DFT results

Within transition-state theory on RPBE//r2SCAN+rVV10, the etch step (*O)SiF3 + HCl(g) + NH3(g) → *OH + NH3(g) + SiClF3(g) (HCl breaking the last Si-O back bond, with NH3 as the proton's relay; once the site has reacted with 2 HF) on hydroxylated α-cristobalite SiO2(101) (4.9 OH/nm², single silanols) (cell area 1.63 nm²) (remark: r2SCAN+rVV10 missed its lab check on barriers; a higher saddle may lie on the way; a proton is already shared or passed in the adsorbed state; the saddle covers only a later part of the step; this method's largest rise lies between other states) is found to have a log10 of the rate constant in s⁻¹ for passage from the adsorbed state through the TS at 25 °C of -14.7, a log10 of the rate constant in s⁻¹ for passage from the adsorbed state through the TS at 250 °C of -3.1 and a log10 of the rate constant in s⁻¹ for passage from the adsorbed state through the TS at 600 °C of 3.1. The etch step (*N)2SiF2 + HCl(g) → (*N)SiClF2 + *NH (HCl breaking the Si-N back bond; once the site has reacted with 1 HF) on β-Si3N4(10-10) with NH2 and NH coverages of 4.5 and 4.5 nm⁻² (cell area 1.32 nm²) was studied in transition-state theory on r2SCAN+rVV10 (remark: this method missed its lab check on barriers; a higher saddle may lie on the way; a proton is already shared or passed in the adsorbed state; the saddle covers only a later part of the step), where its log10 of the rate constant in s⁻¹ for passage from the adsorbed state through the TS at 25 °C equals -27.5, its log10 of the rate constant in s⁻¹ for passage from the adsorbed state through the TS at 250 °C equals -10.4 and its log10 of the rate constant in s⁻¹ for passage from the adsorbed state through the TS at 600 °C equals -1.3.